First-principles data

Within PBEsol+D3, Rb$_{2}$LiTeF in P4/mmm is found to have a formation enthalpy of -1.7 eV per atom.

Within HSE06, ZnCaSi$_{3}$ in I4mm is found to have a formation enthalpy of -0.1 eV per atom.

GaZrCa in P4/nmm was studied in WC, where its formation enthalpy equals -0.3 eV per atom.

V$_{6}$CN$_{5}$ in Amm2 was studied in PET-MAD-S 1.6 (machine-learned potential), where its formation enthalpy equals -1.0 eV per atom.

Within vdW-DF3-opt1, TiAg$_{2}$Cl$_{6}$ in R$\bar{3}$ is found to have a formation enthalpy of -1.2 eV per atom.

Within PBEsol, Cd2Zn3S2Se3 in R3m is found to have a formation enthalpy of -0.6 eV per atom.

Within HSE06, PbAlMn in Pnma is found to have a formation enthalpy of 0.2 eV per atom.

Within SevenNet-0 (machine-learned potential), Zn$_{2}$Ni$_{2}$Ge in P$\bar{3}$m1 is found to have a formation enthalpy of -0.3 eV per atom.

W$_{5}$Ta$_{4}$ in P$\bar{3}$m1 was studied in AM05, where its formation enthalpy equals -0.1 eV per atom.

Cd$_{3}$HgS$_{2}$Te$_{2}$ in P3m1 was studied in PBEsol, where its formation enthalpy equals -0.4 eV per atom.

AlInAsBi in Pmm2 was studied in r2SCAN+SOC, where its formation enthalpy equals -0.2 eV per atom.

In$_{2}$KF$_{7}$ in Cmmm was studied in MS-PBEl (remark: doubtful: it includes the strain energy of another functional's geometry), where its formation enthalpy equals -2.5 eV per atom.

ZnLi$_{2}$SiS$_{4}$ in I$\bar{4}$ was studied in LDA (remark: doubtful: it includes the strain energy of another functional's geometry), where its formation enthalpy equals -1.1 eV per atom.

Within PET-MAD-S 1.6 (machine-learned potential), PtHg2Zn3 in P4/mmm is found to have a formation enthalpy of -0.1 eV per atom.

Within r2SCAN, InZn$_{5}$Rh$_{4}$La$_{2}$ in Cmmm is found to have a formation enthalpy of -0.6 eV per atom.

Within HSE06, Bi$_{2}$LuO$_{4}$Cl in P4/mmm is found to have a formation enthalpy of -2.0 eV per atom.